DFT results

When amorphous Tb2O3 on monolayer WS2 is calculated with r2SCAN with hybrid band edges (remark: a learned potential made the glass; this method failed its lab check; 4f levels left out), the conduction band discontinuity ΔEc (positive if higher in Tb2O3) is 2.764 eV and the valence band discontinuity ΔEv (positive if higher in WS2) is 0.304 eV. When the diamond (110)/TiAl2 interface is calculated with r2SCAN with HSE06 band edges (remark: this method failed its lab check), the electron injection barrier is 4.23 eV and the hole injection barrier is 1.07 eV. When the AlN (10-10)/CoSi interface is calculated with r2SCAN with HSE06 band edges (remark: this method failed its lab check), the electron injection barrier is 2.77 eV and the hole injection barrier is 2.83 eV. We ran r2SCAN+rVV10 with HSE06 band edges on the CoSi2 (110)–antimonene monolayer interface (remark: the sheet didn't stay whole; this method failed a lab check: a barrier's change between two contacts, against spectra) and found that its electron injection barrier is 0.91 eV and its hole injection barrier is 0.56 eV. When orthorhombic BaTiO3 (010) contacted by NbB2 (0001) is calculated with r2SCAN+rVV10 with HSE06 band edges (remark: this method failed a lab check: a barrier's change between two metals on one substrate), the electron injection barrier is 0.16 eV and the hole injection barrier is 3.36 eV. When InN (10-10) contacted by Ag3Sn (100) is calculated with r2SCAN+rVV10 with HSE06 band edges (remark: this method failed a lab check: a barrier's change between two metals on one substrate), the electron injection barrier is -0.53 eV and the hole injection barrier is 1.21 eV. When a film of Sb (0001) on wurtzite-structured GaN (10−10) is calculated with r2SCAN+rVV10 with HSE06 band edges, the electron injection barrier is 1.29 eV. When Fm-3m NiSi2(110) on R-3c LaAlO3(10-14) is calculated with r2SCAN+rVV10 with HSE06 band edges (remark: this method failed a lab check: a barrier's change between two metals on one substrate), the electron injection barrier is 1.62 eV and the hole injection barrier is 3.63 eV.